According to RPBE//r2SCAN+rVV10, a neutral P atom on N's site in H-covered AlN(0001)-2×2 with N adatoms (1.00 nm² cell) (remark: r2SCAN+rVV10 missed its lab check) has a segregation energy from the sixth atomic layer to an adatom's place (negative if favourable) of -3.47 eV, a segregation energy from the sixth atomic layer to the second atomic layer (negative if favourable) of -3.68 eV and a segregation energy from the sixth atomic layer to the fourth atomic layer (negative if favourable) of -0.31 eV.
According to HSE06-D3(BJ)//r2SCAN+rVV10, a neutral As atom on Ge's site in 2×2 adatom structure of clean Ge(111) (1.66 nm² cell) (remark: r2SCAN+rVV10 missed its lab check) has a segregation energy from the sixth atomic layer to an adatom's place (negative if favourable) of -0.38 eV, a segregation energy from the sixth atomic layer to the top atomic layer (a threefold site) (negative if favourable) of -0.98 eV, an E(layer 2) − E(layer 6) of -0.60 eV and a total-energy difference E_3rd layer − E_6th layer of -0.25 eV.
According to r2SCAN+rVV10, a neutral Ga atom on Al's site in clean AlN(000-1)-2×2 with Al adatoms (1.00 nm² cell) (remark: this method missed its lab check) has a segregation energy from the sixth atomic layer to an adatom's place (negative if favourable) of -0.39 eV, an E(layer 2) − E(layer 6) of -0.09 eV and a segregation energy from layer 6 to layer 4, negative if favorable of 0.00 eV.
At the RPBE//r2SCAN+rVV10 level, a neutral B atom on Ga's site in Ga-adatom-stabilized clean GaN(0001̄)-(2×2) surface (1.05 nm² cell) (remark: r2SCAN+rVV10 missed its lab check) shows a segregation energy from the sixth atomic layer to an adatom's place (negative if favourable) of -0.37 eV, an E(layer 2) − E(layer 6) of -0.71 eV and a segregation energy from layer 6 to layer 4, negative if favorable of -0.23 eV.